DFT results

At the DFT-r2SCAN level, CuCdPu₂O₈ (space group Cmmm, #65) shows an effective density of states at the valence band edge at 300 K of 5.6e+20 cm^-3, a VB1–VB2 splitting in the spin channel of the VBM of 0.16 eV and an absolute energy difference between the majority- and minority-spin VBMs of 0.49 eV.

According to DFT-r2SCAN, Na₂Li₂PdO₄ (space group C2/m, #12) has a V/N of 10 Å³/atom.